Computed values

| crystal | space group | case | method | surface energy σ [J m⁻²] |
|---|---|---|---|---|
| tetragonal Zr-Pd-Cu compound ZrPd2Cu (100) | I4/mmm | film 3.9 angstroms in thickness | EAM (force field) | 1.86 |